Relaxed structures from a DFT study of these cases:
- H2 adsorbed on amorphous WO3 with 4.1 OH per nm² (a model of tungsten's native oxide), carrying the product of O-H* + Mo(NMe2)4 → O-Mo(NMe2)3* + HNMe2
- the reaction Mo(NMe2)3* + H2 → MoH(NMe2)2* + HNMe2 on amorphous WO3 with 4.1 OH per nm² (a model of tungsten's native oxide), carrying the product of O-H* + Mo(NMe2)4 → O-Mo(NMe2)3* + HNMe2

They can include metastable forms and reference structures, such as a clean host or a free molecule. Learned potentials proposed many of the starting structures, and made any amorphous part.

A slab (C6H23MoN3O75W24), relaxed in r2SCAN+rVV10 with the first 41 atoms held:
132
Lattice="13 0 0 -6.5 11.2583 0 0 0 32.5" pbc="T T F"
O 9.265 6.312 6
O 4.03 7.802 6.834
O 5.082 1.396 6.901
O 6.802 7.093 6.996
W 8.525 6.497 7.505
O 9.619 2.319 7.848
W 5.19 7.299 7.954
O -4.59 11.031 8.09
O 8.461 4.839 8.161
O -3.351 7.589 8.39
W 5.209 1.922 8.495
O -0.436 8.037 8.541
O 4.078 3.421 8.591
O 6.772 2.964 8.651
O 0 2.267 8.779
O 4.562 5.848 8.786
O 1.914 5.646 9.039
W 8.707 3.062 9.056
O 5.324 8.605 9.173
O 6.236 0.538 9.312
O -2.498 9.728 9.434
O 3.776 1.086 9.534
O 7.17 6.813 9.628
W -1.751 8.041 9.59
W 3.144 4.679 9.686
W -3.952 10.958 9.659
O -5.116 9.355 10.006
O -2.032 6.262 10.066
O 8.383 1.628 10.191
O 9.856 3.882 10.182
O 2.038 3.284 10.321
W 0.402 2.379 10.408
O 1.269 0.734 10.642
W 6.707 8.163 10.662
O -0.513 4.042 10.75
W 7.045 0.512 11.014
O 11.819 1.503 11.228
O 2.555 7.682 11.188
O 1.342 10.29 11.179
O 3.686 5.254 11.291
O -0.996 8.367 11.286
O 5.679 9.836 11.313
W -1.94 4.911 11.484
O 5.256 7.299 11.634
O 5.373 0.19 11.744
O -3.504 10.412 11.789
O 9.2 5.726 12.006
O 7.703 7.873 12.211
W 5.105 11.237 12.199
W 3.577 7.037 12.362
O 7.232 1.687 12.506
O -1.016 6.121 12.458
O 3.247 1.691 12.678
O 3.455 10.986 12.666
O 10.636 3.76 12.777
O 0.596 2.834 12.923
W 3.895 0.143 12.961
W -0.735 8.143 13.166
W 8.75 6.77 13.364
O -2.749 7.715 13.365
O 0.985 8.638 13.378
O 2.366 5.989 13.477
O 3.556 8.433 13.582
O -1.384 9.692 13.649
O 6.087 11.231 13.694
O 4.635 5.842 14.125
O 7.21 5.87 14.062
O 5.327 0.918 14.243
W 6.814 1.911 14.321
O 8.598 2.906 14.349
O 7.948 0.005 14.411
O 6.043 3.474 14.428
W 2.376 9.753 14.469
W 0.667 3.281 14.595
O 9.656 5.531 14.65
O -3.697 10.902 14.551
O 10.893 1.78 14.779
O 2.554 3.51 14.795
O -0.65 7.158 14.842
W 10.091 3.745 14.887
O -0.969 4.071 14.859
O 8.213 8.193 14.869
H -1.455 6.636 14.994
W 3.058 5.316 15.113
O 3.93 10.418 15.31
H 0.434 5.854 15.366
W 11.801 0.465 15.533
O 1.058 5.102 15.533
W 6.078 5.476 15.478
O 0.4 1.816 15.582
W -4.627 9.783 15.635
O 1.743 8.993 15.891
O 6.729 10.446 16.11
O 7.143 1.758 16.233
O 4.413 4.702 16.216
O 2.85 6.756 16.246
H 2.228 7.532 16.16
O 6.081 6.952 16.33
H 7.849 1.151 16.482
H 7.297 3.535 16.597
O 9.989 3.59 16.597
O 7.153 4.505 16.646
O -3.752 9.572 17.083
O 11.293 0.769 17.287
H 4.663 8.337 17.562
H 3.183 9.286 17.745
C 3.979 8.767 18.298
H 7.404 2.117 18.603
H 0.355 10.966 18.607
H 9.076 2.611 18.822
H -0.908 2.722 18.785
H 6.625 8.966 18.847
Mo 10.577 0.2 18.919
H 3.508 7.959 18.867
N 8.705 0.55 19.14
C 8.296 1.952 19.214
N 4.679 9.695 19.185
H 1.5 9.841 19.354
C 1.127 10.865 19.377
C 5.956 9.206 19.68
C -0.91 2.572 19.864
N 11.487 1.287 20.196
H 8.069 2.231 20.249
H 0.123 2.609 20.229
H -1.465 3.395 20.33
H 5.799 8.292 20.263
H 6.425 9.959 20.312
H 0.663 11.049 20.354
C 11.414 1.048 21.627
H 10.954 0.079 21.827
H -0.581 1.049 22.067
H 10.827 1.826 22.13

A slab (C6H25MoN3O75W24), relaxed in r2SCAN+rVV10 with the first 41 atoms held:
134
Lattice="13 0 0 -6.5 11.2583 0 0 0 32.5" pbc="T T F"
O 9.265 6.312 6
O 4.03 7.802 6.834
O 5.082 1.396 6.901
O 6.802 7.093 6.996
W 8.525 6.497 7.505
O 9.619 2.319 7.848
W 5.19 7.299 7.954
O -4.59 11.031 8.09
O 8.461 4.839 8.161
O -3.351 7.589 8.39
W 5.209 1.922 8.495
O -0.436 8.037 8.541
O 4.078 3.421 8.591
O 6.772 2.964 8.651
O 0 2.267 8.779
O 4.562 5.848 8.786
O 1.914 5.646 9.039
W 8.707 3.062 9.056
O 5.324 8.605 9.173
O 6.236 0.538 9.312
O -2.498 9.728 9.434
O 3.776 1.086 9.534
O 7.17 6.813 9.628
W -1.751 8.041 9.59
W 3.144 4.679 9.686
W -3.952 10.958 9.659
O -5.116 9.355 10.006
O -2.032 6.262 10.066
O 8.383 1.628 10.191
O 9.856 3.882 10.182
O 2.038 3.284 10.321
W 0.402 2.379 10.408
O 1.269 0.734 10.642
W 6.707 8.163 10.662
O -0.513 4.042 10.75
W 7.045 0.512 11.014
O 11.819 1.503 11.228
O 2.555 7.682 11.188
O 1.342 10.29 11.179
O 3.686 5.254 11.291
O -0.996 8.367 11.286
O 5.685 9.836 11.331
W -1.941 4.908 11.49
O 5.258 7.3 11.634
O 5.371 0.196 11.745
O -3.506 10.416 11.796
O 9.202 5.721 12.003
O 7.708 7.881 12.21
W 5.101 11.242 12.203
W 3.576 7.038 12.364
O 7.239 1.681 12.505
O -1.014 6.12 12.46
O 3.245 1.691 12.695
O 3.45 11 12.663
O 10.647 3.76 12.787
O 0.572 2.841 12.949
W 3.9 0.143 12.964
W -0.736 8.142 13.165
W 8.749 6.771 13.355
O -2.748 7.716 13.354
O 0.982 8.637 13.386
O 2.345 5.996 13.47
O 3.552 8.436 13.579
O -1.382 9.693 13.646
O 12.569 0.013 13.709
O 7.199 5.873 14.026
O 4.61 5.84 14.095
O 5.335 0.917 14.255
W 6.809 1.928 14.313
O 8.594 2.918 14.322
O 7.954 0.005 14.434
O 6.024 3.483 14.375
W 2.372 9.749 14.482
W 0.647 3.281 14.621
O -3.673 10.894 14.567
O 9.645 5.541 14.653
O 2.53 3.51 14.815
O -0.661 7.159 14.846
O 10.844 1.768 14.89
W 10.069 3.756 14.909
O -0.997 4.059 14.899
O 8.235 8.178 14.882
H -1.471 6.644 14.996
W 3.037 5.324 15.104
H 0.413 5.872 15.349
O 3.935 10.4 15.31
W 6.06 5.484 15.441
O 1.036 5.118 15.522
W 11.8 0.443 15.552
O 0.379 1.813 15.608
W -4.6 9.769 15.644
O 1.745 8.978 15.904
O 6.758 10.432 16.09
O 7.155 1.831 16.226
O 4.406 4.698 16.184
O 2.856 6.753 16.248
H 2.26 7.555 16.164
O 6.051 6.972 16.268
H 7.975 1.38 16.451
H 7.244 3.547 16.599
O 9.912 3.608 16.613
O 7.125 4.526 16.618
O -3.751 9.56 17.114
O 11.363 0.62 17.372
H 1.148 10.777 17.72
H 5.047 8.565 17.965
H 0.822 1.718 18.223
H 6.794 8.497 18.165
H 8.467 0.912 18.474
H 1.839 8.473 18.476
C 1.621 11.143 18.638
C 5.851 8.601 18.705
H 1.222 1.764 18.849
H 10.659 2.72 18.942
N 2.736 10.287 19.013
Mo 4.471 11.086 19.01
C 2.347 8.926 19.333
H 5.736 7.744 19.378
H 0.865 11.174 19.43
N 5.829 9.853 19.457
H -5.09 10.154 19.489
H 3.221 8.324 19.578
C 10.659 2.569 20.022
H 1.659 8.917 20.188
C 7.063 10.118 20.182
N 10.977 1.186 20.359
H 9.674 2.854 20.414
H -1.595 3.241 20.461
H -6.007 11.065 20.715
H 7.245 9.312 20.902
C 10.923 0.91 21.782
H 4.671 11.124 21.977
H 9.924 1.113 22.189
H 11.64 1.541 22.32

A slab (C6H25MoN3O75W24), relaxed in r2SCAN+rVV10 with the first 41 atoms held:
134
Lattice="13 0 0 -6.5 11.2583 0 0 0 32.5" pbc="T T F"
O 9.265 6.312 6
O 4.03 7.802 6.834
O 5.082 1.396 6.901
O 6.802 7.093 6.996
W 8.525 6.497 7.505
O 9.619 2.319 7.848
W 5.19 7.299 7.954
O -4.59 11.031 8.09
O 8.461 4.839 8.161
O -3.351 7.589 8.39
W 5.209 1.922 8.495
O -0.436 8.037 8.541
O 4.078 3.421 8.591
O 6.772 2.964 8.651
O 0 2.267 8.779
O 4.562 5.848 8.786
O 1.914 5.646 9.039
W 8.707 3.062 9.056
O 5.324 8.605 9.173
O 6.236 0.538 9.312
O -2.498 9.728 9.434
O 3.776 1.086 9.534
O 7.17 6.813 9.628
W -1.751 8.041 9.59
W 3.144 4.679 9.686
W -3.952 10.958 9.659
O -5.116 9.355 10.006
O -2.032 6.262 10.066
O 8.383 1.628 10.191
O 9.856 3.882 10.182
O 2.038 3.284 10.321
W 0.402 2.379 10.408
O 1.269 0.734 10.642
W 6.707 8.163 10.662
O -0.513 4.042 10.75
W 7.045 0.512 11.014
O 11.819 1.503 11.228
O 2.555 7.682 11.188
O 1.342 10.29 11.179
O 3.686 5.254 11.291
O -0.996 8.367 11.286
O 5.679 9.836 11.315
W -1.94 4.91 11.485
O 5.257 7.299 11.634
O 5.373 0.189 11.744
O -3.504 10.411 11.789
O 9.199 5.724 12.005
O 7.703 7.873 12.212
W 5.105 11.237 12.199
W 3.577 7.037 12.362
O 7.231 1.688 12.506
O -1.016 6.121 12.458
O 3.246 1.689 12.679
O 3.455 10.986 12.667
O 10.637 3.76 12.777
O 0.596 2.837 12.925
W 3.895 0.141 12.961
W -0.735 8.143 13.166
W 8.749 6.769 13.363
O -2.75 7.714 13.364
O 0.984 8.637 13.378
O 2.366 5.989 13.477
O 3.556 8.433 13.582
O -1.384 9.691 13.649
O 6.087 11.236 13.693
O 4.634 5.843 14.125
O 7.209 5.869 14.06
O 5.327 0.917 14.244
W 6.813 1.911 14.321
O 8.597 2.905 14.347
O 7.947 0.005 14.41
O 6.042 3.474 14.427
W 2.377 9.754 14.469
W 0.667 3.282 14.598
O 9.655 5.53 14.65
O -3.699 10.898 14.551
O 10.892 1.78 14.779
O 2.554 3.511 14.799
O -0.651 7.157 14.842
W 10.089 3.744 14.888
O -0.971 4.07 14.862
O 8.217 8.188 14.874
H -1.456 6.636 14.994
W 3.057 5.317 15.114
O 3.928 10.421 15.313
H 0.433 5.857 15.362
W 11.802 0.466 15.533
O 1.056 5.105 15.531
W 6.078 5.476 15.478
O 0.4 1.815 15.584
W -4.629 9.781 15.635
O 1.743 8.992 15.891
O 6.724 10.438 16.1
O 7.143 1.757 16.232
O 4.413 4.703 16.216
O 2.85 6.756 16.246
H 2.23 7.534 16.16
O 6.084 6.951 16.329
H 7.856 1.157 16.481
H 7.295 3.533 16.596
O 9.984 3.589 16.597
O 7.153 4.503 16.645
O -3.757 9.579 17.089
O 11.305 0.78 17.292
H 4.7 8.339 17.563
H 3.206 9.272 17.725
C 4 8.762 18.288
H 1.612 0.337 18.598
H 1.063 0.838 18.576
H 7.381 2.095 18.596
H 0.348 10.945 18.566
H 9.049 2.598 18.825
H -0.992 2.768 18.841
Mo 10.574 0.204 18.915
H 3.533 7.949 18.853
H 6.638 8.991 18.888
N 8.694 0.53 19.111
C 8.273 1.927 19.205
N 4.677 9.7 19.183
H 1.503 9.812 19.287
C 1.123 10.832 19.332
C 5.947 9.219 19.706
C -0.997 2.6 19.917
N 11.441 1.291 20.223
H 8.043 2.188 20.244
H 0.031 2.667 20.291
H 5.782 8.301 20.279
H 0.659 10.993 20.313
H -1.584 3.396 20.391
H 6.395 9.972 20.352
C 11.366 1.022 21.649
H 10.934 0.037 21.828
H 12.369 1.045 22.094
H 10.754 1.773 22.163

A slab (C6H23MoN3O75W24), relaxed in r2SCAN+rVV10 with the first 41 atoms held:
132
Lattice="13 0 0 -6.5 11.2583 0 0 0 32.5" pbc="T T F"
O 9.265 6.312 6
O 4.03 7.802 6.834
O 5.082 1.396 6.901
O 6.802 7.093 6.996
W 8.525 6.497 7.505
O 9.619 2.319 7.848
W 5.19 7.299 7.954
O -4.59 11.031 8.09
O 8.461 4.839 8.161
O -3.351 7.589 8.39
W 5.209 1.922 8.495
O -0.436 8.037 8.541
O 4.078 3.421 8.591
O 6.772 2.964 8.651
O 0 2.267 8.779
O 4.562 5.848 8.786
O 1.914 5.646 9.039
W 8.707 3.062 9.056
O 5.324 8.605 9.173
O 6.236 0.538 9.312
O -2.498 9.728 9.434
O 3.776 1.086 9.534
O 7.17 6.813 9.628
W -1.751 8.041 9.59
W 3.144 4.679 9.686
W -3.952 10.958 9.659
O -5.116 9.355 10.006
O -2.032 6.262 10.066
O 8.383 1.628 10.191
O 9.856 3.882 10.182
O 2.038 3.284 10.321
W 0.402 2.379 10.408
O 1.269 0.734 10.642
W 6.707 8.163 10.662
O -0.513 4.042 10.75
W 7.045 0.512 11.014
O 11.819 1.503 11.228
O 2.555 7.682 11.188
O 1.342 10.29 11.179
O 3.686 5.254 11.291
O -0.996 8.367 11.286
O 5.679 9.836 11.314
W -1.94 4.911 11.485
O 5.257 7.299 11.634
O 5.374 0.189 11.744
O -3.504 10.412 11.79
O 9.2 5.725 12.006
O 7.704 7.873 12.211
W 5.106 11.237 12.2
W 3.577 7.037 12.362
O 7.231 1.689 12.505
O -1.016 6.121 12.458
O 3.247 1.69 12.679
O 3.456 10.986 12.667
O 10.636 3.76 12.777
O 0.595 2.835 12.924
W 3.895 0.142 12.961
W -0.734 8.143 13.166
W 8.749 6.77 13.364
O -2.749 7.713 13.367
O 0.985 8.638 13.377
O 2.365 5.989 13.476
O 3.556 8.433 13.582
O -1.384 9.691 13.649
O 6.087 11.231 13.695
O 4.634 5.843 14.124
O 7.209 5.87 14.061
O 5.328 0.917 14.244
W 6.813 1.911 14.32
O 8.598 2.905 14.346
O 7.948 0.005 14.409
O 6.042 3.474 14.426
W 2.377 9.754 14.469
W 0.666 3.282 14.596
O -3.697 10.901 14.551
O 9.654 5.53 14.651
O 10.893 1.779 14.779
O 2.553 3.511 14.796
O -0.649 7.157 14.842
W 10.089 3.744 14.888
O -0.971 4.07 14.861
O 8.212 8.192 14.869
H -1.455 6.638 14.996
W 3.056 5.317 15.112
O 3.93 10.418 15.311
H 0.433 5.856 15.362
W 11.803 0.466 15.534
O 1.056 5.104 15.531
W 6.077 5.476 15.477
O 0.4 1.816 15.584
W -4.627 9.782 15.635
O 1.742 8.993 15.89
O 6.729 10.445 16.111
O 7.145 1.76 16.232
O 4.412 4.703 16.216
O 2.848 6.756 16.245
H 2.227 7.534 16.158
O 6.082 6.952 16.329
H 7.867 1.171 16.481
H 7.293 3.533 16.594
O 9.984 3.587 16.597
O 7.151 4.504 16.644
O -3.751 9.57 17.083
O 11.293 0.77 17.289
H 4.674 8.33 17.568
H 3.185 9.272 17.725
C 3.975 8.759 18.291
H 0.331 10.982 18.522
H 7.377 2.124 18.594
H 9.049 2.613 18.832
H -0.924 2.717 18.812
Mo 10.553 0.199 18.91
H 3.501 7.951 18.857
H 6.613 8.981 18.88
N 8.676 0.545 19.101
C 8.266 1.946 19.204
N 4.656 9.695 19.185
H 1.464 9.832 19.249
C 1.093 10.856 19.298
C 5.928 9.215 19.701
C -0.956 2.569 19.89
N 11.435 1.283 20.208
H 8.035 2.2 20.245
H 0.066 2.611 20.285
H -1.527 3.391 20.339
H 5.768 8.299 20.28
H 6.381 9.97 20.342
H 0.617 11.013 20.273
C 11.331 1.041 21.637
H 10.868 0.071 21.825
H 12.325 1.044 22.099
H 10.73 1.817 22.127

A slab (C6H23MoN3O75W24), relaxed in r2SCAN+rVV10 with the first 41 atoms held:
132
Lattice="13 0 0 -6.5 11.2583 0 0 0 32.5" pbc="T T F"
O 9.265 6.312 6
O 4.03 7.802 6.834
O 5.082 1.396 6.901
O 6.802 7.093 6.996
W 8.525 6.497 7.505
O 9.619 2.319 7.848
W 5.19 7.299 7.954
O -4.59 11.031 8.09
O 8.461 4.839 8.161
O -3.351 7.589 8.39
W 5.209 1.922 8.495
O -0.436 8.037 8.541
O 4.078 3.421 8.591
O 6.772 2.964 8.651
O 0 2.267 8.779
O 4.562 5.848 8.786
O 1.914 5.646 9.039
W 8.707 3.062 9.056
O 5.324 8.605 9.173
O 6.236 0.538 9.312
O -2.498 9.728 9.434
O 3.776 1.086 9.534
O 7.17 6.813 9.628
W -1.751 8.041 9.59
W 3.144 4.679 9.686
W -3.952 10.958 9.659
O -5.116 9.355 10.006
O -2.032 6.262 10.066
O 8.383 1.628 10.191
O 9.856 3.882 10.182
O 2.038 3.284 10.321
W 0.402 2.379 10.408
O 1.269 0.734 10.642
W 6.707 8.163 10.662
O -0.513 4.042 10.75
W 7.045 0.512 11.014
O 11.819 1.503 11.228
O 2.555 7.682 11.188
O 1.342 10.29 11.179
O 3.686 5.254 11.291
O -0.996 8.367 11.286
O 5.679 9.832 11.316
W -1.947 4.905 11.487
O 5.261 7.296 11.632
O 5.382 0.204 11.758
O -3.494 10.424 11.8
O 9.197 5.741 11.997
O 7.705 7.889 12.216
W 5.105 11.237 12.197
W 3.579 7.044 12.364
O 7.248 1.705 12.491
O -1.023 6.114 12.462
O 3.253 1.697 12.69
O 3.455 10.998 12.66
O 10.591 3.763 12.779
O 0.601 2.82 12.907
W 3.904 0.152 12.974
W -0.732 8.143 13.166
W 8.75 6.783 13.357
O -2.745 7.719 13.372
O 0.988 8.622 13.378
O 2.358 5.993 13.471
O 3.559 8.442 13.573
O -1.372 9.696 13.652
O 6.079 11.244 13.698
O 4.624 5.874 14.126
O 7.212 5.886 14.057
O 5.343 0.941 14.256
W 6.821 1.964 14.297
O 6.037 3.524 14.3
O 1.428 11.242 14.381
O 8.576 2.877 14.504
W 2.368 9.758 14.474
W 0.672 3.279 14.578
O 9.645 5.528 14.644
O -3.682 10.911 14.567
O 10.888 1.801 14.819
O 2.551 3.516 14.776
O -0.967 4.08 14.82
O -0.648 7.158 14.845
W 10.109 3.762 14.928
O 8.225 8.198 14.878
H -1.46 6.649 15.001
W 3.044 5.328 15.108
O 3.928 10.426 15.309
H 0.426 5.849 15.371
W 11.796 0.465 15.535
O 1.051 5.097 15.534
W 6.068 5.481 15.457
O 0.402 1.825 15.575
W -4.618 9.788 15.643
O 1.74 8.989 15.898
O 6.736 10.445 16.101
O 7 1.759 16.248
O 4.405 4.69 16.19
O 2.838 6.759 16.244
H 2.238 7.561 16.162
O 6.09 6.946 16.328
H 6.354 1.148 16.617
H 7.127 3.478 16.619
O 10.082 3.693 16.639
O 7.095 4.463 16.625
O -3.751 9.583 17.099
O 11.354 0.748 17.311
H 4.636 8.295 17.499
H 3.239 9.32 17.855
C 4.055 8.739 18.31
H 7.874 2.034 18.466
H 6.74 8.744 18.587
H -0.572 2.615 18.753
H 9.489 2.527 18.922
H 3.6 7.942 18.906
H 0.679 10.884 18.878
Mo 10.84 0.132 18.994
N 4.898 9.6 19.14
C 8.635 1.922 19.243
N 9.011 0.52 19.38
C 6.19 9.031 19.489
C 1.417 10.882 19.687
C -0.488 2.448 19.826
H 1.781 9.863 19.814
H 0.573 2.468 20.101
H 6.043 8.131 20.095
H 6.777 9.753 20.053
N 11.924 1.165 20.186
H 8.256 2.316 20.192
H -0.989 3.272 20.351
H 0.914 11.191 20.611
C 11.978 0.899 21.613
H 5.031 11.187 21.837
H 0.019 0.884 21.961
H 11.444 1.67 22.183

A slab (C4H18MoN2O75W24), relaxed in r2SCAN+rVV10 with the first 41 atoms held:
124
Lattice="13 0 0 -6.5 11.2583 0 0 0 32.5" pbc="T T F"
O 9.265 6.312 6
O 4.03 7.802 6.834
O 5.082 1.396 6.901
O 6.802 7.093 6.996
W 8.525 6.497 7.505
O 9.619 2.319 7.848
W 5.19 7.299 7.954
O -4.59 11.031 8.09
O 8.461 4.839 8.161
O -3.351 7.589 8.39
W 5.209 1.922 8.495
O -0.436 8.037 8.541
O 4.078 3.421 8.591
O 6.772 2.964 8.651
O 0 2.267 8.779
O 4.562 5.848 8.786
O 1.914 5.646 9.039
W 8.707 3.062 9.056
O 5.324 8.605 9.173
O 6.236 0.538 9.312
O -2.498 9.728 9.434
O 3.776 1.086 9.534
O 7.17 6.813 9.628
W -1.751 8.041 9.59
W 3.144 4.679 9.686
W -3.952 10.958 9.659
O -5.116 9.355 10.006
O -2.032 6.262 10.066
O 8.383 1.628 10.191
O 9.856 3.882 10.182
O 2.038 3.284 10.321
W 0.402 2.379 10.408
O 1.269 0.734 10.642
W 6.707 8.163 10.662
O -0.513 4.042 10.75
W 7.045 0.512 11.014
O 11.819 1.503 11.228
O 2.555 7.682 11.188
O 1.342 10.29 11.179
O 3.686 5.254 11.291
O -0.996 8.367 11.286
O 5.675 9.839 11.322
W -1.942 4.907 11.488
O 5.255 7.303 11.634
O 5.369 0.2 11.734
O -3.505 10.423 11.787
O 9.194 5.724 11.997
O 7.7 7.883 12.212
W 5.102 11.241 12.204
W 3.576 7.036 12.364
O 7.253 1.657 12.522
O -1.021 6.12 12.461
O 3.249 1.715 12.654
O 3.452 11.004 12.67
O 10.634 3.759 12.782
W 3.897 0.169 12.946
O 0.579 2.817 12.944
W -0.75 8.149 13.166
O -2.755 7.725 13.339
W 8.747 6.773 13.352
O 0.975 8.643 13.39
O 2.352 5.99 13.482
O 3.548 8.43 13.582
O -1.393 9.701 13.643
O 6.077 11.236 13.717
O 7.203 5.876 14.04
O 4.62 5.835 14.107
O 5.323 0.927 14.232
W 6.816 1.917 14.334
O 8.595 2.917 14.367
O 6.047 3.482 14.395
W 2.346 9.728 14.484
O -3.707 10.932 14.53
O 1.441 11.253 14.459
W 0.651 3.272 14.614
O 9.653 5.559 14.644
O 2.537 3.501 14.816
O -0.673 7.166 14.841
O 10.856 1.788 14.894
W 10.077 3.773 14.913
O -0.985 4.07 14.872
O 8.227 8.193 14.868
H -1.477 6.641 14.991
W 3.046 5.315 15.111
O 3.925 10.389 15.323
H 0.423 5.851 15.382
W 11.767 0.426 15.518
O 1.046 5.1 15.548
W 6.068 5.479 15.454
O 0.383 1.814 15.609
W -4.597 9.79 15.616
O 1.748 8.951 15.909
O 6.773 10.439 16.125
O 7.084 1.799 16.245
O 4.416 4.682 16.19
H 2.265 7.536 16.199
O 2.867 6.736 16.261
O 6.052 6.967 16.288
H 7.669 1.116 16.586
H 7.271 3.554 16.645
O 9.961 3.673 16.618
O 7.139 4.528 16.631
O -3.688 9.599 17.052
O 11.469 0.664 17.395
H 4.731 8.339 17.744
H 2.553 1.499 17.909
H 0.788 3.165 18.117
H 7.1 7.969 18.158
H 3.89 9.675 18.566
C 4.656 8.899 18.679
H -4.053 11.241 18.82
Mo 12.361 0.107 18.915
C 2.234 1.049 18.857
C 0.416 2.689 19.029
H -0.675 2.78 19.041
N 5.953 9.499 19.01
N 0.818 1.285 19.065
C 7.057 8.561 19.077
H -5 9.086 19.213
H 4.338 8.235 19.487
H 2.81 1.506 19.667
H 0.807 3.216 19.904
H 6.896 7.88 19.918
H 11.498 0.441 20.337
